Computed values

* monoclinic SrZn2Cl2F4 (Cm): SevenNet-0+D3(BJ) (machine-learned potential) highest phonon frequency at q = 0 for the cell used in the calculation 422.6 1/cm
* tetragonal Mn2As (P4/nmm): MS-B86bl theoretical band gap 0.00 eV
* tetragonal LiZn2InO4 (I-42m): MACE-MPA-0 (machine-learned potential) softest optical mode frequency at q = 0 (negative if unstable) 123.6 1/cm
* rhombohedral Ta2PtAg3 (R-3m): PBEsol bulk modulus 183 GPa
* tetragonal Hf4MoPd (P4/mmm): r2SCAN+SOC (remark: doubtful: it includes the strain energy of another functional's geometry) formation enthalpy -0.22 eV/atom
* rhombohedral TiTa4 (R-3m), (0001) in-plane biaxial strain of -3.6%: PET-OMAD-S (machine-learned potential) strain energy E_s 23.42 meV atom⁻¹, average of the two in-plane principal stresses (tension taken as positive) -6.540 GPa
* monoclinic PtNbSe4 (P2/m): HSE06+D3(BJ) volume per atom 20.7 Å³/atom
* CsGaTe2 (C2/c): r2SCAN formation enthalpy -0.89 eV/atom
* trigonal ZrPtS3Te (P3m1): r2SCAN+rVV10+SOC theoretical minimum vertical band gap 0.707 eV
* rhombohedral InAl4N2As3 (R3m), cell parameters taken from InAl4N2P3: PBEsol average nearest-neighbor distance 2.102 Å, average As-site bond length (4 nearest neighbors) 2.348 Å
* rhombohedral SrB2SiO6 (R-3): r2SCAN (remark: without LO-TO splitting) highest-frequency Γ mode without LO–TO splitting 1266 1/cm
* orthorhombic B3NP2 (Imm2), uniaxial ε_[010] = +3%, ε_⊥ = 0: r2SCAN theoretical band gap 0.81 eV
* rhombohedral ordered ZnSe0.75Te0.25 (R3m): BEEF-vdW elastic-constant Debye temperature T_D 247.4 K
* wurtzite MgTe: evGW@r2SCAN theoretical band gap 3.99 eV; vs experiment: band gap = 3.49 eV (β, wurtzite, direct)
* rhombohedral Ag3VS3Se (R3m): LDA+U (remark: without LO-TO splitting) highest-frequency Γ mode without LO–TO splitting 401 1/cm
* GaB2N2P (I-4m2): SCAN (remark: doubtful) CBM effective mass 0.47 m₀